Relaxed structures from a DFT study of an O vacancy near the interface of SiO2 on the polar faces of Al0.25Ga0.75N

They can include metastable forms and reference structures, such as a clean host or a free molecule. Learned potentials proposed many of the starting structures, and made any amorphous part.

A periodic cell (Al40Ga118H12N150O145Si66), relaxed in HSE06:
531
Lattice="11.0371 11.4701 0 -11.9201 11.4701 0 0.8757 -0.6175 24.9292" pbc="T T T"
N 2.282 8.835 0.414
N -2.968 7.185 0.491
N -9.172 8.838 0.452
N -3.422 18.67 0.5
N -6.848 11.067 0.593
N 4.613 11.055 0.62
N -2.053 4.165 0.692
N 3.313 5.764 0.735
N 0.171 6.461 0.732
N -6.047 7.934 0.694
N -2.516 15.638 0.695
N 5.82 16.366 0.747
N 2.863 17.189 0.736
N -0.274 17.919 0.719
N 1.049 3.403 0.843
N 5.432 7.926 0.767
N -5.686 16.377 0.756
N -1.161 21.041 0.848
N -1.099 1.139 0.927
N -0.71 9.587 0.863
N -3.684 10.324 0.851
N 7.787 10.33 0.854
N -10.033 11.885 0.875
N 1.454 11.899 0.877
N -1.545 12.614 0.946
N -4.691 13.38 0.874
N 6.79 13.374 0.868
N -7.778 14.173 0.95
N 0.601 14.873 0.873
N 3.709 14.173 0.98
Ga -1.174 7.733 1.246
Ga -7.377 9.303 1.219
Ga 4.091 9.292 1.226
Ga -1.622 19.188 1.239
Ga -0.307 4.71 1.342
Ga -3.431 5.415 1.253
Ga 1.924 7.043 1.282
Ga -4.249 8.515 1.308
Ga 7.221 8.522 1.328
Al -10.42 10.066 1.286
Al 1.064 10.078 1.302
Ga -8.167 12.327 1.312
Ga 3.314 12.326 1.343
Ga -3.893 16.89 1.251
Ga 1.487 18.504 1.276
Ga -2.458 2.4 1.404
Ga 2.807 3.999 1.398
Al 5.029 6.177 1.431
Al -1.987 10.867 1.447
Al 9.49 10.862 1.438
Ga -5.119 11.559 1.351
Ga 6.349 11.557 1.357
Ga -2.906 13.874 1.415
Ga 2.355 15.449 1.446
Ga -0.764 16.175 1.352
Al 4.592 17.643 1.379
Al 0.602 1.662 1.459
Al 0.154 13.134 1.471
Ga 5.484 14.649 1.508
Ga -6.003 14.65 1.5
N -3.433 5.457 3.243
N -1.199 7.732 3.222
N -7.366 9.232 3.221
N 4.105 9.232 3.234
N 1.112 9.993 3.211
N -3.882 16.929 3.245
N -1.64 19.198 3.218
N 0.667 21.458 3.202
N 0.633 1.653 3.32
N 2.814 4.01 3.344
N -0.3 4.7 3.287
N 5.013 6.22 3.317
N 1.976 7.025 3.269
N -4.312 8.49 3.257
N 7.169 8.495 3.276
N -2.03 10.803 3.318
N 9.451 10.803 3.311
N -5.14 11.564 3.302
N 6.337 11.565 3.307
N -8.187 12.333 3.285
N 3.292 12.333 3.306
N 0.191 13.121 3.333
N 8.539 13.883 3.347
N -0.747 16.168 3.296
N 4.574 17.693 3.28
N 1.537 18.489 3.261
N -2.942 13.884 3.357
N -6.004 14.682 3.414
N 5.478 14.683 3.419
N 2.373 15.475 3.376
Ga 1.042 3.446 3.939
Ga -2.078 4.217 3.923
Al 3.263 5.755 3.917
Ga 0.169 6.49 3.879
Ga -2.96 7.229 3.896
Al -6.048 7.994 3.863
Al 5.429 7.997 3.874
Al 2.389 8.766 3.897
Ga -0.691 9.51 3.867
Ga -3.815 10.28 3.916
Ga 7.667 10.284 3.921
Ga -6.899 11.027 3.915
Ga 4.58 11.024 3.926
Ga -9.963 11.805 3.872
Ga 1.515 11.808 3.888
Ga -1.592 12.602 3.933
Ga 9.89 12.602 3.926
Ga -7.794 14.136 3.938
Ga -2.526 15.689 3.929
Al -5.591 16.448 3.933
Al 5.889 16.453 3.923
Al 2.829 17.227 3.913
Ga -0.271 17.959 3.879
Ga -3.401 18.699 3.9
Al 1.949 20.235 3.883
Ga -1.132 20.978 3.862
Ga -4.706 13.348 3.968
Ga 6.776 13.349 3.97
Ga 3.69 14.135 3.955
Ga 0.593 14.915 3.953
N 3.235 5.76 5.818
N -2.951 7.252 5.848
N -6.058 8.031 5.775
N 5.42 8.033 5.785
N 2.407 8.745 5.821
N -0.698 9.519 5.814
N -9.977 11.815 5.817
N 1.502 11.816 5.83
N -5.587 16.446 5.825
N 5.89 16.449 5.818
N 2.798 17.233 5.815
N 1.968 20.214 5.81
N -1.14 20.988 5.81
N 1.001 3.449 5.871
N -2.032 4.219 5.87
N 0.19 6.457 5.852
N -3.851 10.313 5.872
N 7.629 10.316 5.877
N -6.876 11.013 5.88
N 4.604 11.013 5.89
N -1.596 12.588 5.867
N 9.883 12.588 5.861
N -4.725 13.313 5.904
N 6.756 13.314 5.905
N -7.803 14.126 5.88
N 3.679 14.126 5.893
N 0.558 14.92 5.883
N -2.475 15.69 5.875
N -0.25 17.928 5.853
N -3.391 18.721 5.852
Al -0.29 4.7 6.448
Al 1.931 6.987 6.424
Al -7.331 9.259 6.445
Ga -2.044 10.786 6.446
Ga 9.437 10.787 6.445
Al 1.491 18.458 6.421
Ga 0.619 21.508 6.449
Ga 0.622 1.628 6.464
Ga 2.785 3.962 6.453
Ga -3.393 5.469 6.514
Ga 5.016 6.253 6.498
Ga -1.171 7.749 6.458
Ga -4.3 8.512 6.493
Ga 7.18 8.513 6.496
Al 4.148 9.26 6.454
Ga 1.06 10.039 6.458
Al -5.151 11.561 6.479
Al 6.329 11.563 6.485
Ga -8.217 12.317 6.471
Ga 3.263 12.316 6.481
Ga 0.179 13.098 6.473
Ga -2.935 13.873 6.455
Ga 8.546 13.872 6.453
Ga -6.02 14.66 6.486
Ga 5.462 14.663 6.488
Ga 2.344 15.435 6.456
Al -0.732 16.172 6.453
Ga -3.835 16.939 6.519
Ga 4.576 17.724 6.499
Ga -1.611 19.219 6.458
N -0.292 4.669 8.332
N 1.933 6.964 8.327
N -0.734 16.14 8.337
N 1.492 18.435 8.325
N 0.653 1.58 8.408
N 2.813 3.921 8.387
N -1.199 7.773 8.404
N -7.295 9.233 8.358
N 4.183 9.235 8.366
N -10.408 10.097 8.414
N 1.069 10.098 8.422
N -2.037 10.769 8.382
N 9.443 10.77 8.381
N -5.157 11.579 8.375
N 6.322 11.581 8.38
N -8.245 12.357 8.426
N 3.234 12.358 8.434
N 0.212 13.051 8.416
N -2.94 13.857 8.373
N 8.539 13.856 8.372
N -6.052 14.7 8.439
N 5.428 14.701 8.442
N 2.372 15.392 8.391
N -1.639 19.244 8.405
N -3.44 5.446 8.466
N -6.413 6.249 8.493
N 5.065 6.249 8.493
N -4.341 8.483 8.458
N 7.138 8.484 8.461
N -3.881 16.917 8.47
Ga 0.119 6.463 8.933
Ga 2.386 8.765 8.909
Al -7.801 14.148 8.933
Al 3.679 14.149 8.938
Ga -0.321 17.935 8.935
Ga 1.945 20.235 8.907
Ga 1.036 3.392 9.029
Ga -2.059 4.167 9.011
Ga 3.282 5.685 9.024
Ga -3.818 10.284 8.995
Ga 7.662 10.285 8.996
Ga -6.915 11.043 9.016
Ga 4.564 11.044 9.024
Al -9.961 11.842 9.037
Al 1.519 11.843 9.045
Ga -1.608 12.574 8.967
Ga 9.872 12.574 8.965
Ga -4.71 13.381 9.015
Ga 6.77 13.382 9.019
Ga 0.594 14.864 9.033
Ga -2.501 15.637 9.014
Ga 2.84 17.157 9.026
Ga -2.962 7.241 9.1
Al -6.053 8.009 9.145
Al 5.427 8.009 9.147
Ga -0.7 9.539 9.07
Al -5.598 16.424 9.131
Al 5.882 16.424 9.133
Ga -3.403 18.713 9.101
Ga -1.139 21.01 9.069
N 2.361 8.689 10.844
N -7.833 14.195 10.769
N 3.647 14.194 10.774
N 1.92 20.161 10.843
N -2.043 4.104 10.92
N 0.157 6.486 10.858
N -3.783 10.29 10.912
N 7.696 10.291 10.914
N -1.619 12.585 10.869
N 9.86 12.586 10.867
N -2.485 15.575 10.924
N -0.283 17.958 10.859
N 0.993 3.308 10.973
N 3.206 5.723 11.006
N -2.942 7.239 11.041
N -6.948 11.02 11.004
N 4.532 11.021 11.011
N -9.927 11.857 10.989
N 1.553 11.858 10.998
N -4.665 13.382 10.963
N 6.814 13.384 10.97
N 0.551 14.779 10.978
N 2.764 17.194 11.009
N -3.382 18.712 11.041
N -6.134 8.077 11.137
N 5.345 8.076 11.139
N -0.652 9.578 11.069
N -5.606 16.401 11.094
N 5.873 16.399 11.095
N -1.091 21.049 11.068
Al 1.878 6.954 11.158
Al 1.438 18.425 11.161
Al 0.549 1.538 11.545
Ga -0.28 4.67 11.514
Ga -2.046 10.831 11.531
Ga 9.435 10.831 11.53
Ga -5.127 11.581 11.509
Ga 6.353 11.58 11.514
Ga -8.117 12.468 11.482
Ga 3.365 12.469 11.499
Al -2.898 13.837 11.54
Al 8.583 13.839 11.542
Ga -0.722 16.143 11.518
Ga 2.749 3.892 11.638
Ga -10.302 10.05 11.553
Ga 1.175 10.049 11.552
Al 0.106 13.009 11.55
Ga -6.098 14.55 11.566
Ga 5.378 14.548 11.572
Ga 2.308 15.362 11.64
Ga -3.317 5.402 11.656
Ga -1.145 7.736 11.732
Ga -4.259 8.54 11.674
Ga 7.22 8.54 11.675
Al -7.535 9.333 11.651
Al 3.944 9.331 11.652
Ga -3.759 16.876 11.656
Ga -1.586 19.208 11.733
Ga 4.971 6.215 11.796
Ga 4.532 17.685 11.795
O 4.616 13.437 13.029
O -6.841 13.452 13.019
O -8.785 9.712 13.109
O 2.7 9.705 13.108
O 0.234 0.942 13.159
H 2.802 3.789 13.162
O -0.215 12.414 13.163
O -2.613 13.598 13.231
O 8.876 13.601 13.232
H 2.365 15.25 13.164
O -0.111 5.133 13.253
H -0.938 7.846 13.251
O -4.996 11.386 13.278
O 6.493 11.399 13.284
O -0.551 16.613 13.255
H -1.379 19.32 13.252
O -2.797 5.225 13.373
O -3.954 8.911 13.442
O 7.525 8.917 13.442
O -3.238 16.72 13.374
O 4.96 6.046 13.624
O 4.533 17.518 13.624
O -2.406 11.037 13.712
O 9.08 11.038 13.712
Si -1.631 12.546 13.939
Si 9.856 12.545 13.937
Si -3.987 10.403 14.025
Si 7.497 10.408 14.026
Si -1.41 5.218 14.185
Si -1.852 16.699 14.185
Si -6.723 13.724 14.631
Si 4.744 13.708 14.644
O 3.249 7.668 14.673
Si -8.482 9.253 14.689
Si 2.999 9.251 14.688
O 2.816 19.142 14.653
O -5.555 14.867 14.786
O 5.917 14.851 14.779
O -7.099 10.018 14.943
O 4.387 10.008 14.938
Si 4.128 6.332 14.973
Si 3.687 17.805 14.963
O -8.207 14.149 15.116
O 3.272 14.15 15.148
O -1.317 3.99 15.227
O 2.997 5.192 15.247
O -1.414 6.533 15.165
O -1.769 15.459 15.213
O 2.552 16.665 15.218
O -1.846 18.004 15.179
O -0.853 1.441 15.472
O -4.562 10.467 15.546
O 6.924 10.469 15.549
O -6.322 12.466 15.547
O -1.304 12.916 15.474
O 5.144 12.45 15.564
O 1.148 3.21 15.696
O 0.701 14.684 15.671
Si 2.686 3.709 15.814
O -9.616 9.52 15.813
O 1.857 9.539 15.8
Si 2.233 15.194 15.81
O -3.75 5.56 15.889
Si -6.106 10.903 15.857
Si 5.376 10.885 15.864
O -4.181 17.03 15.903
Si -0.419 2.929 16.009
Si -0.863 14.406 15.998
Si -4.808 15.516 16.079
Si 6.661 15.515 16.065
O -6.456 6.539 16.341
O 5.04 6.54 16.338
Si -2.557 6.639 16.282
Si -2.99 18.109 16.296
O -2.864 8.234 16.526
O 8.619 8.234 16.536
O -0.589 9.642 16.634
O -3.787 14.455 16.742
O 7.684 14.456 16.728
O -1.016 21.088 16.664
Si 0.938 9.369 17.14
O -5.995 15.706 17.167
O 5.473 15.704 17.152
Si 0.515 20.829 17.164
Si -2.03 9.367 17.347
O 3 3.721 17.378
Si 9.455 9.358 17.365
O 4.926 10.514 17.363
O -6.568 10.569 17.36
O 2.506 15.249 17.378
O -0.875 3.011 17.573
O -2.896 10.711 17.636
O 8.59 10.706 17.647
O -1.302 14.507 17.565
Si 5.575 5.73 17.674
O -2.036 6.142 17.733
Si 5.128 17.196 17.669
O -2.473 17.62 17.75
O 1.029 7.899 17.867
O 0.631 19.376 17.923
Si -2.431 2.931 18.069
Si -2.852 14.411 18.075
O -10.051 10.507 18.228
O 1.415 10.496 18.225
O -4.579 6.244 18.492
O 6.901 6.243 18.511
Si 3.106 4.568 18.725
O 4.36 5.599 18.721
O 3.934 17.058 18.739
O -1.611 8.889 18.84
Si 2.671 16.039 18.752
O 1.779 5.482 18.891
Si -3.067 5.744 18.916
Si 4.929 10.938 18.922
Si -6.546 11.006 18.915
O -3.032 13.031 18.871
O 8.387 13.027 18.865
Si -3.504 17.218 18.933
O -2.063 20.353 18.863
Si -3.455 11.487 18.967
Si 8.013 11.472 18.976
O 1.378 16.98 19.001
O -2.913 4.133 19.06
O -7.44 12.348 19.119
O 4.042 12.288 19.093
O -3.343 15.606 19.069
Si 1.347 7.007 19.209
O 6.449 11.322 19.228
O -5.025 11.401 19.196
Si 0.937 18.509 19.288
O 3.349 3.409 19.81
O -7.03 9.719 19.796
O 4.432 9.66 19.817
Si 1.241 11.029 19.761
Si -10.239 11.067 19.751
O 2.928 14.832 19.784
O 2.61 7.719 19.912
O 2.089 1.145 19.956
O 1.697 12.557 20.018
O 2.168 19.257 20.019
Si -8.356 13.304 20.073
Si 3.169 13.264 20.069
O 0.088 6.85 20.241
Si -1.53 9.816 20.176
Si 9.95 9.819 20.19
O -0.299 10.849 20.171
O 11.191 10.838 20.175
O -2.582 6.466 20.272
O -2.825 10.756 20.269
O 8.669 10.776 20.284
O -3.017 17.934 20.292
O -0.348 18.345 20.284
Si 3.232 8.984 20.689
Si -8.21 9.085 20.716
O 2.097 10.125 20.785
O -9.34 10.236 20.8
Si -1.298 7.097 21.035
Si -1.743 18.578 21.063
O -1.432 8.688 21.306
O -1.885 20.17 21.329
O -7.612 13.349 21.502
O 3.994 13.339 21.451
O -6.104 11.248 22.105
O 3.519 8.432 22.209
O -7.837 8.653 22.243
O 5.271 11.151 22.177
O -1.387 6.439 22.544
Si -6.684 12.649 22.599
Si 4.848 12.633 22.605
O -1.838 17.946 22.583
O 5.328 4.294 23.182
O -5.328 8.64 23.177
O 0.107 4.313 23.343
O 2.931 5.391 23.262
O 5.887 8.493 23.274
O 6.078 13.412 23.321
O 4.93 15.641 23.272
O -0.446 15.765 23.296
O 1.127 18.777 23.261
O -1.207 1.966 23.363
O -2.64 4.141 23.406
O -4.068 6.259 23.404
O 1.263 7.532 23.369
O -1.706 13.394 23.397
O -5.53 13.479 23.374
O -3.146 15.559 23.396
O 2.333 16.17 23.363
O -4.516 17.702 23.443
O 1.558 0.869 23.514
Si 2.578 8.427 23.545
Ga -5.444 10.381 23.531
O 1.112 12.405 23.549
O 4.258 18.07 23.549
O -2.725 8.329 23.573
O 8.654 8.339 23.562
O 2.124 9.979 23.603
Ga 5.965 10.261 23.566
O -1.125 10.356 23.638
O 10.296 10.369 23.619
O 7.688 10.843 23.576
O -3.699 10.904 23.585
Si 2.267 19.846 23.56
Ga 1.193 5.722 23.7
Si -2.509 6.741 23.676
O -9.462 9.859 23.685
O -7.787 12.119 23.741
Ga 6.621 15.19 23.72
Ga -4.93 15.257 23.71
Ga 0.766 17.035 23.694
Si -2.981 18.235 23.695
Si -1.203 3.502 23.806
Si -5.315 7.237 23.848
O 3.692 12.275 23.762
Si -1.713 14.939 23.805
Ga -0.192 0.597 23.878
Si 4.4 5.388 23.869
Si 6.05 7.073 23.93
Ga -0.629 12.071 23.895
Si 3.783 16.54 23.866
Si -2.594 9.854 24.012
Si 8.838 9.853 24.013
Si -9.193 11.409 24.048
Si 2.315 11.504 24.056
H 1.923 2.735 24.751
H 0.109 9.037 24.77
H -3.844 12.743 24.779
H 7.606 12.73 24.774
H 1.504 14.234 24.779
H -0.335 20.516 24.758
H -6.788 13.591 24.867
H 4.644 13.588 24.896
